{"compound": "CuMnOSe", "space_group": "No. 59", "method": "HSE06+D3", "formation enthalpy [eV/atom]": -1.0}
{"compound": "BaHfSnTe5", "space_group": "Pc", "method": "r²SCAN", "calculated E_g [eV]": 0.4}
{"compound": "AuNbSbTe4", "space_group": "No. 160", "method": "r²SCAN+rVV10", "mean atomic volume [Å^3/atom]": 28}
{"compound": "titanium niobium oxide (TiNb2O4)", "space_group": "No. 38", "method": "r²SCAN+U", "formation enthalpy [eV/atom]": -2.7}
{"compound": "B2 FeCo", "space_group": "Pm-3m", "method": "r²SCAN", "maximum on-site magnetic moment [μB]": 3.09, "net magnetization [T]": 2.46, "absolute value of the spin polarization at E_F [%]": 18, "magnetic energy difference ΔE = E_other − E_FM (lowest-energy other order) [meV per magnetic atom]": 339, "observed": "ordered moment = 2.8 μB (for Fe, ordered alloy, approximate, neutron diffraction and magnetization), saturation magnetisation = 2.433 T (wairauite)"}
{"compound": "intermetallic WFe", "space_group": "No. 194", "system": "(10-12) facet", "method": "r²SCAN", "work function φ [eV]": 4.4}
{"compound": "mercury cadmium telluride (Hg3Cd2Te5)", "space_group": "No. 186", "method": "r²SCAN+rVV10", "calculated density [g/cm3]": 7.00, "E_compound − E_competing phases [meV per atom]": 7, "atomization energy per atom [eV/atom]": 2.04}
{"compound": "B34O9S28", "space_group": "P3", "method": "HSE06", "calculated E_g [eV]": 3.6}
{"compound": "Ba2SiP4", "space_group": "No. 122", "method": "diffusion Monte Carlo on cohesion (with LDA's fixed nodes)", "DMC cohesive energy [eV/atom]": 4.05}
{"compound": "Ra2SiO4", "space_group": "No. 164", "method": "r²SCAN", "mean atomic volume [Å^3/atom]": 18}
{"compound": "intermetallic Pr4RuPt7", "space_group": "No. 166", "method": "r²SCAN", "formation enthalpy [eV/atom]": -1.0}
{"compound": "AgNiPS4", "space_group": "No. 1", "method": "r²SCAN+rVV10", "mean atomic volume [Å^3/atom]": 19}